Calculated properties

1. β-Ga2O3 (space group C2/m), F on O's site next to N on O's site, in its lowest form at each charge: r2SCAN (remark: its two charges lie on unlike sites or axes; not checked against measurements) transition level above valence band (+1/0) 1.07 eV, pressure coefficient of the transition level's height above the valence band (+1/0) 6 meV/GPa, pressure coefficient of the transition level's depth below the conduction band (+1/0) 39 meV/GPa
2. silicon, point defect Cr_i, net spin 5 μB at charge +1 and 4 μB at charge 0: HSE06 (remark: one charge would lose its carrier to a band; depends on the cell's size) transition level above valence band (+1/0) 1.14 eV, transition level below conduction band (+1/0) 0.00 eV; vs experiment: Si (Fd-3m): defect level above the valence band = 0.95 eV (for Cr, donor (0/+), interstitial), defect level below the conduction band = 0.22 eV (for Cr, donor, 0/+, interstitial)
3. free-standing 2H-MoTe2 monolayer with Mn at the Mo site: rev-vdW-DF2 (remark: its spin or shape changed in this method; such values missed their lab check) transition level above valence band (+1/0) 0.20 eV, transition level below conduction band (+1/0) 0.90 eV, transition level relative to the vacuum level (+1/0) -4.88 eV, transition level above valence band (0/-1) 0.93 eV, transition level below conduction band (0/-1) 0.18 eV, transition level relative to the vacuum level (0/-1) -4.15 eV
4. an extra Ru atom in amorphous SiO2 with one OH group to six Si, mean over cells' lowest sites: r2SCAN+rVV10 on r2SCAN geometries (remark: not checked against measurements; the glass is a bond-switching model; inside a band) transition level above valence band (+3/+2) -0.44 eV
5. single-atom Ti adsorbate on the S face of unsupported Janus 2H WSSe monolayer: r2SCAN+rVV10 (remark: such values missed their lab check) transition level above valence band (+2/+1) 0.06 eV, transition level below conduction band (+2/+1) 1.79 eV, transition level relative to the vacuum level (+2/+1) -5.60 eV, transition level above valence band (+1/0) 0.68 eV, transition level below conduction band (+1/0) 1.17 eV, transition level relative to the vacuum level (+1/0) -4.98 eV
6. zinc-blende Si0.5Ge0.5, V_Si–V_Ge pair, an ordered alloy, in its lowest form at each charge: DD-r2SCAN (remark: the spin is unsure; one charge would lose its carrier to a band; not checked against measurements) transition level above valence band (-2/-3) 1.08 eV, pressure coefficient of the transition level's height above the valence band (-2/-3) -45 meV/GPa, pressure coefficient of the transition level's depth below the conduction band (-2/-3) 29 meV/GPa
7. 3C-silicon carbide, point defect Cl_C, in its lowest form at each charge: r2SCAN (remark: not checked against measurements) transition level above valence band (+2/+1) 1.42 eV, pressure coefficient of the transition level's height above the valence band (+2/+1) 1 meV/GPa, pressure coefficient of the transition level's depth below the conduction band (+2/+1) -4 meV/GPa
8. β-silicon nitride (space group P63/m), point defect Sb_Si, in its lowest form at each charge: DD-r2SCAN (remark: not checked against measurements) transition level above valence band (+1/-1) 3.48 eV, pressure coefficient of the transition level's height above the valence band (+1/-1) -2 meV/GPa, pressure coefficient of the transition level's depth below the conduction band (+1/-1) 16 meV/GPa
9. free-standing 2H-MoSe2 monolayer with Au at the Mo site: r2SCAN+rVV10+SOC (remark: its spin or shape changed in this method; such values missed their lab check) transition level above valence band (+2/+1) -0.74 eV, transition level below conduction band (+2/+1) 2.20 eV, transition level relative to the vacuum level (+2/+1) -6.22 eV, transition level above valence band (+1/0) 0.23 eV, transition level below conduction band (+1/0) 1.24 eV, transition level relative to the vacuum level (+1/0) -5.25 eV
10. interstitial Zr inside the layer in free-standing monolayer 1T-ZrS2: rev-vdW-DF2 (remark: a carrier spreads over the cell; such values missed their lab check) transition level above valence band (+2/+1) 0.64 eV, transition level below conduction band (+2/+1) 0.50 eV, transition level relative to the vacuum level (+2/+1) -5.95 eV
11. rutile titania, point defect Ir_Ti: r2SCAN with HSE06 band edges (remark: spin-orbit coupling matters here, and is left out; less sure for a partly filled d or f shell; the host's gap is unsure) transition level above valence band (+3/+2) 0.57 eV, transition level below conduction band (+3/+2) 2.81 eV, transition level above valence band (+2/+1) 1.03 eV, transition level below conduction band (+2/+1) 2.34 eV, transition level above valence band (+1/0) 1.54 eV, transition level below conduction band (+1/0) 1.84 eV
12. an adatom of Sn on free-standing monolayer SnSe (puckered): r2SCAN+rVV10 (remark: an unsure charge correction; such values missed their lab check) transition level above valence band (-1/-2) 1.43 eV, transition level below conduction band (-1/-2) -0.05 eV, transition level relative to the vacuum level (-1/-2) -3.22 eV
13. gallium(III) nitride, point defect Ga_N, net spin 3 μB at charge +1 and 2 μB at charge 0: HSE06 transition level above valence band (+1/0) 2.14 eV, transition level below conduction band (+1/0) 1.08 eV
14. indium(III) arsenide, point defect Cl_As: DD-RSH-CAM + a hydrogenic model with r2SCAN's band mass (remark: spin-orbit coupling matters here, and is left out; this method missed its lab check) transition level above valence band (+2/+1) 0.52 eV, transition level below conduction band (+2/+1) 0.01 eV, transition level above valence band (+1/0) 0.53 eV, transition level below conduction band (+1/0) 0.00 eV
15. boron carbide (space group Cm), point defect Ti_i: HSE06 (remark: a lower state may be missing; less sure for a partly filled d or f shell; a charge may not be stable; the host's gap may be too narrow; this method missed its lab check) transition level above valence band (+4/+3) 0.07 eV, transition level below conduction band (+4/+3) 3.73 eV
16. ferroelectric orthorhombic hafnium dioxide, point defect Ar_i: DD-RSH-CAM (remark: the carriers may be the host's own; a lower state may be missing; the guest may have taken a host atom's site; this method missed its lab check) transition level above valence band (+2/0) 2.38 eV, transition level below conduction band (+2/0) 4.72 eV
17. Ag on Sn's site in free-standing monolayer SnO: r2SCAN+rVV10+SOC (remark: an unsure charge correction; such values missed their lab check) transition level above valence band (+2/+1) -0.95 eV, transition level below conduction band (+2/+1) 4.36 eV, transition level relative to the vacuum level (+2/+1) -6.81 eV
18. free-standing 2H-WSe2 monolayer with Bi at the Se site: r2SCAN+rVV10 (remark: such values missed their lab check) transition level above valence band (+1/0) -0.19 eV, transition level below conduction band (+1/0) 1.89 eV, transition level relative to the vacuum level (+1/0) -5.54 eV, transition level above valence band (0/-1) 0.66 eV, transition level below conduction band (0/-1) 1.04 eV, transition level relative to the vacuum level (0/-1) -4.68 eV
19. indium(III) nitride, point defect B_i: r2SCAN with HSE06 band edges + a hydrogenic model with r2SCAN's band mass (remark: an unsure finite-size correction; a lower state may be missing; this method missed its lab check) transition level above valence band (+3/+2) 0.63 eV, transition level below conduction band (+3/+2) 0.05 eV, transition level above valence band (+2/+1) 0.66 eV, transition level above valence band (+1/0) 0.67 eV
20. interstitial S atom inside a free-standing 2H-WS2 monolayer at +4% biaxial strain: dielectric-dependent range-separated hybrid r2SCAN (remark: the same atoms are lower as another defect; one charge is never the lowest in HSE06 (negative U); such values missed their lab check) transition level above valence band (0/-1) 2.08 eV, transition level below conduction band (0/-1) -0.17 eV, transition level relative to the vacuum level (0/-1) -4.09 eV
21. aluminum nitride, Y_Al–O_N pair, in its lowest form at each charge: DD-r2SCAN (remark: not checked against measurements) transition level above valence band (+1/-1) 5.64 eV, pressure coefficient of the transition level's height above the valence band (+1/-1) 22 meV/GPa, pressure coefficient of the transition level's depth below the conduction band (+1/-1) 22 meV/GPa
22. magnesium aluminum oxide spinel (space group Fd-3m), point defect As_i: DD-RSH-CAM (remark: a lower state may be missing; the guest may have taken a host atom's site; the host's gap may be too wide; this method missed its lab check) transition level above valence band (-1/-3) 6.78 eV, transition level below conduction band (-1/-3) 2.46 eV
23. monoclinic zirconium oxide (space group P21/c), point defect Rh_Zr, net spin 0 μB at charge -1 and 1 μB at charge -2: HISS (remark: one charge is never the lowest (negative U); this method missed its lab check) transition level above valence band (-1/-2) 4.49 eV, transition level below conduction band (-1/-2) 1.64 eV
24. α-quartz SiO2 (space group P3221), Re on Si's site, net spin 2 μB at charge +1 and 1 μB at charge 0: HSE06 transition level above valence band (+1/0) 3.85 eV, transition level below conduction band (+1/0) 3.97 eV